First-principles data

At the DFT-r2SCAN level, SnCaCs2O4 (#11) shows a volumetric mass density of 4.74 g/cm³ and an E_coh per atom of 4.35 eV atom⁻¹.
According to DFT-PBEsol, YCI (#12) has a volumetric mass density of 5.21 g/cm³ and a density of states at the Fermi energy of 0.29 per eV per atom.
According to DFT-r2SCAN, RbSbClF3 (#121) has a volumetric mass density of 3.80 g/cm³, a decomposition energy (negative if stable) of -3 meV/atom and an E_coh per atom of 3.65 eV atom⁻¹.
At the DFT-r2SCAN level, AuLi2PSe4 (#82) shows a volumetric mass density of 4.91 g/cm³, a decomposition energy (negative if stable) of 105 meV/atom and an E_coh per atom of 3.08 eV atom⁻¹.
At the DFT-r2SCAN level, Ar2BiScF6 (#225) shows a volumetric mass density of 4.56 g/cm³, a decomposition energy (negative if stable) of 86 meV/atom and an E_coh per atom of 3.83 eV atom⁻¹.
At the DFT-r2SCAN level, InNaCs2F6 (#225) shows a volumetric mass density of 4.90 g/cm³, a decomposition energy (negative if stable) of -42 meV/atom and an E_coh per atom of 4.03 eV atom⁻¹. In the lab, it shows a density of 4.87 g/cm³ (K2NaCrF6 type, X-ray density).
According to DFT-PBEsol, Pd2MgLu (#123) has a volumetric mass density of 9.71 g/cm³ and a density of states at the Fermi energy of 0.38 per eV per atom.
At the DFT-r2SCAN level, Al3CuFe (#156) shows a volumetric mass density of 4.64 g/cm³, a decomposition energy (negative if stable) of 49 meV/atom, an E_coh per atom of 4.07 eV atom⁻¹ and a density of states at the Fermi energy of 0.34 per eV per atom.
At the r²SCAN+rVV10 level, HfBa2S4 (#139) shows a volumetric mass density of 5.06 g/cm³, a decomposition energy (negative if stable) of 1 meV/atom and an E_coh per atom of 5.61 eV atom⁻¹.
According to DFT-r2SCAN, PtSr (#194) has a volumetric mass density of 8.52 g/cm³ and a density of states at the Fermi energy of 0.34 per eV per atom.
According to r²SCAN+rVV10, BiPbPd3 (#187) has a volumetric mass density of 12.11 g/cm³, a decomposition energy (negative if stable) of 89 meV/atom, an E_coh per atom of 4.02 eV atom⁻¹ and a density of states at the Fermi energy of 0.48 per eV per atom.
According to DFT-r2SCAN, ZrLuO3F (#4) has a volumetric mass density of 7.46 g/cm³, a decomposition energy (negative if stable) of 35 meV/atom and an E_coh per atom of 7.15 eV atom⁻¹.
At the r²SCAN+rVV10 level, Cd8Te7Cl2 (Cm) shows a volumetric mass density of 5.23 g/cm³, a decomposition energy (negative if stable) of 60 meV/atom and an E_coh per atom of 2.43 eV atom⁻¹.
At the DFT-r2SCAN level, Ti3Ba8SiS16 (#8) shows a volumetric mass density of 3.74 g/cm³, a decomposition energy (negative if stable) of -1 meV/atom and an E_coh per atom of 5.01 eV atom⁻¹.
According to r²SCAN+rVV10, S3Cl2 (#15) has a volumetric mass density of 2.13 g/cm³, a decomposition energy (negative if stable) of 44 meV/atom and an E_coh per atom of 2.54 eV atom⁻¹.
According to r²SCAN+rVV10, InGeSe (#166) has a volumetric mass density of 5.41 g/cm³, a decomposition energy (negative if stable) of 6 meV/atom and an E_coh per atom of 3.57 eV atom⁻¹.